Calculated properties

rSCAN predicts that FeSi2 (Fm-3m) (+4.5% shear strain between [110] and [001]) has a density of states within about 0.2 eV of the Fermi level of 0.830 states/eV per atom, a mean Fermi velocity of 4.175 10⁵ m/s, an energy relative to the unstrained cell of 3.415 meV/atom and a shear stress of 1.976 GPa.
PBEsol gives IrGa2 (C2/m) a density of states within about 0.2 eV of the Fermi level of 0.253 states/eV per atom.
SCAN+rVV10 predicts that the Y-Ni-Cd compound YNi4Cd (F-43m, #216) (-1% (001) biaxial strain) has a density of states within about 0.2 eV of the Fermi level of 0.639 states/eV per atom.
PBEsol gives PdSe2 (palladium selenide) (Pnnm, #58) (at the lattice parameters of NiSe2) a density of states within about 0.2 eV of the Fermi level of 0.554 states/eV per atom.
MS-PBEl gives the Pd-Ag compound Pd5Ag4 (I4/m, #87) a density of states within about 0.2 eV of the Fermi level of 0.626 states/eV per atom.
r²SCAN predicts that the Nb-W-Al-Rh compound NbWAl2Rh2 (Imm2, #44) has a density of states within about 0.2 eV of the Fermi level of 0.814 states/eV per atom.
HSE06 gives the Ni-Ag-Cu-Al compound NiAgCu2Al6 (P3m1, #156) a density of states within about 0.2 eV of the Fermi level of 0.232 states/eV per atom.
r²SCAN gives the Ti-Mo-Cu compound Ti4MoCu3 (P4/mmm, #123) ([100] axis strained uniaxially by -0.8%) a density of states within about 0.2 eV of the Fermi level of 0.784 states/eV per atom, a spin polarisation near the Fermi level of 0.98 %, a largest spin moment on one atom of 0.757 μB, an energy relative to the unstrained cell of 0.574 meV/atom and a uniaxial stress, positive in tension of -1.027 GPa.
r²SCAN predicts that A15 Nb3Si (Pm-3n, #223) (-2.25% (001) biaxial strain) has a density of states within about 0.2 eV of the Fermi level of 1.004 states/eV per atom and a mean in-plane stress, positive in tension of -8.150 GPa.
r²SCAN gives the Sc-Ni compound ScNi5 (P6/mmm, #191) a density of states within about 0.2 eV of the Fermi level of 0.724 states/eV per atom, a spin polarisation near the Fermi level of -51.10 % and a largest spin moment on one atom of 0.471 μB.
r²SCAN predicts that Nb2RuCo3 (R-3m) (-1.5% biaxial strain in the (0001) plane) has a density of states within about 0.2 eV of the Fermi level of 1.401 states/eV per atom, an energy relative to the unstrained cell of 8.256 meV/atom and a mean in-plane stress, positive in tension of -6.649 GPa.
r²SCAN predicts that As4In5Sb (I4/mmm, #139) (under 0.5 GPa pressure) has a density of states within about 0.2 eV of the Fermi level of 0.505 states/eV per atom.
HSE06 predicts that Cr2Te3 (chromium telluride) (R-3, #148) (at the lattice parameters of Ti2Te3) has a density of states within about 0.2 eV of the Fermi level of 0.167 states/eV per atom, a spin polarisation near the Fermi level of 71.25 % and a largest spin moment on one atom of 3.505 μB. Experimentally, unstrained Cr2Te3 (P-31c) has an ordered moment of 2.1 μB (for Cr, neutron diffraction).
vdW-DF gives the Ti-W-Al compound Ti2WAl2 (C2/m, #12) a density of states within about 0.2 eV of the Fermi level of 0.709 states/eV per atom.
r²SCAN predicts that Fe6Ga2N (iron gallium nitride) (P4/mmm, #123) (+0.8% (001) biaxial strain) has a density of states within about 0.2 eV of the Fermi level of 0.555 states/eV per atom, a spin polarisation near the Fermi level of -48.98 % and a largest spin moment on one atom of 2.706 μB.
HSE06 predicts that CaY2TiP4 (calcium yttrium titanium phosphide) (P2/m, #10) has a density of states within about 0.2 eV of the Fermi level of 0.097 states/eV per atom.